Hf2TiSe4Te2 (space group P3m1) / rVV10 / density of states within about 0.2 eV of the Fermi energy: 0.283 states/eV per atom / Voigt–Reuss–Hill shear modulus: 20.49 GPa / polycrystalline Young's modulus (Hill): 50.94 GPa / single-crystal elastic constant C11: 92.43 GPa / single-crystal elastic constant C12: 20.96 GPa / single-crystal elastic constant C13: 12.63 GPa
CaScTeSe (space group R3m), on the lattice of CaYTeSe / TPSS / density of states within about 0.2 eV of the Fermi energy: 0.602 states/eV per atom / mean Fermi speed: 3.702 10⁵ m/s
TiW2Pt (space group Ama2) / DFT (PBEsol) / density of states within about 0.2 eV of the Fermi energy: 0.954 states/eV per atom / Voigt–Reuss–Hill shear modulus: 117.0 GPa / polycrystalline Young's modulus (Hill): 306.3 GPa / Poisson's ratio νH in the Hill approximation: 0.308 / isotropic aggregate VP: 5.068 km s⁻¹ / transverse acoustic velocity vT in polycrystalline form: 2.667 km s⁻¹
Sn4N (space group Cmmm, #65) / DFT (r2SCAN) / density of states within about 0.2 eV of the Fermi energy: 0.437 states/eV per atom
Hf2TiAlC4 (space group Pmmm, #47) / DFT (PBEsol) / density of states within about 0.2 eV of the Fermi energy: 0.323 states/eV per atom / Voigt–Reuss–Hill shear modulus: 147.6 GPa / polycrystalline Young's modulus (Hill): 365.0 GPa / Poisson's ratio νH in the Hill approximation: 0.237 / isotropic aggregate VP: 6.936 km s⁻¹ / transverse acoustic velocity vT in polycrystalline form: 4.073 km s⁻¹
HfPtGe (space group P63mc, #186) / hybrid DFT (HSE06) / density of states within about 0.2 eV of the Fermi energy: 0.203 states/eV per atom
LaOsGe3 (space group I4mm, #107) / DFT (PBEsol) / density of states within about 0.2 eV of the Fermi energy: 0.382 states/eV per atom
MgNiPd2 (space group P4/mmm, #123) / DFT (PBEsol) (remark: doubtful) / density of states within about 0.2 eV of the Fermi energy: 0.736 states/eV per atom / mean Fermi speed: 3.311 10⁵ m/s
RuO2 (space group P42/mnm, #136), (110) plane strained biaxially by +3% / HISS / density of states within about 0.2 eV of the Fermi energy: 0.105 states/eV per atom
Y2ScAl6 (space group P6/mmm, #191), cell parameters taken from Y2ScGa6 / hybrid DFT (HSE06) (remark: doubtful) / density of states within about 0.2 eV of the Fermi energy: 0.431 states/eV per atom
C15 TaCr2 / hybrid DFT (HSE06) / density of states within about 0.2 eV of the Fermi energy: 0.487 states/eV per atom
Ti2SiGe (space group Cmmm, #65) / DFT (r2SCAN) / density of states within about 0.2 eV of the Fermi energy: 0.533 states/eV per atom / mean Fermi speed: 3.674 10⁵ m/s